First-principles data

According to DFT (PBEsol), LiAgS (space group F-43m, No. 216) (remark: without LO-TO splitting) has a maximum zone-center phonon frequency (no LO-TO splitting) of 267 cm^-1.
According to rev-vdW-DF2, SrGe2Te3 (space group P-3m1) has a C13 of 32.76 GPa, a C33 of 74.76 GPa, a C44 of 45.35 GPa, a Poisson's ratio from the Hill-averaged bulk and shear moduli of 0.223, a speed of sound (longitudinal, polycrystalline) of 3.930 km s⁻¹ and a polycrystalline transverse sound velocity of 2.347 km s⁻¹.
At the GFN1-xTB (tight binding) level, SnGe6Si (space group P3m1, No. 156) shows a frequency of the lowest Γ-point optical mode (negative values denote imaginary frequencies) of 32.21 cm^-1.
At the DFT (LDA) level, AsSBr (space group P-1, No. 2) shows a volume of 23 Å³ per atom.
According to optB88-vdW, BaSr5Si2O10 (space group Fmm2) (remark: doubtful) has an orientationally averaged effective hole mass (harmonic average) of 1.276 mₑ.
At the DFT (PBEsol) level, In4C3 (space group R-3m, No. 166) shows a frequency of the lowest Γ-point optical mode (negative values denote imaginary frequencies) of 62.55 cm^-1.
According to DFT (PBEsol), V3Mo2 (space group R-3m, No. 166) (-0.75% uniaxial strain along [0001]) (remark: without LO-TO splitting) has a maximum zone-center phonon frequency (no LO-TO splitting) of 277 cm^-1.
According to DFT (PBEsol), SrCuSi (space group P4/nmm) has a ρ_0λ along c of 82.83 10⁻¹⁶ Ω m².